Calculated properties

Within transition-state theory on optB88-vdW//r2SCAN+rVV10, the reaction Ru(tmm)(CO)3 → Ru(tmm)(CO)2* + CO (Ru(tmm)(CO)3 = tricarbonyl(trimethylenemethane)ruthenium) at a full inhibitor layer of trimethoxy(phenyl)silane (bound by SiPh(OMe)3 + H* → SiC8H11O2* + CH4O; 2.1 per nm²) on a-SiO2 slab with 4.1 surface OH per nm² (lateral cell area 1.45 nm², under 10 Pa of gas) (remark: not checked against measurements; one patch of a glass that a learned potential made; the slab has a lower form; with estimated vibrations) is found to have a log10 of the net rate per site in s⁻¹ at 150 °C, ignoring competing reactions of -21.1, a log10 of the net rate per site in s⁻¹ at 250 °C, ignoring competing reactions of -17.4 and a log10 of the net rate per site in s⁻¹ at 350 °C, ignoring competing reactions of -14.9. Within transition-state theory on rev-vdW-DF2//r2SCAN+rVV10, the reaction iPrOH → OiPr* + H* (by O-H scission; iPrOH = isopropanol) on amorphous HfO2 with 6.7 OH per nm² (1.19 nm² cell, gas at 10 Pa) (remark: this method missed its lab check on sticking probabilities; one patch of a glass that a learned potential made; the product can fall back, so it assumes a further step that takes 1 s; with estimated vibrations) is found to have a log10 of the net rate per site in s⁻¹ at 150 °C, ignoring competing reactions of -2.4, a log10 of the net rate per site in s⁻¹ at 250 °C, ignoring competing reactions of -4.5, a log10 of the net rate per site in s⁻¹ at 350 °C, ignoring competing reactions of -5.9 and a log10 of the net rate per site in s⁻¹ at 450 °C, ignoring competing reactions of -6.9.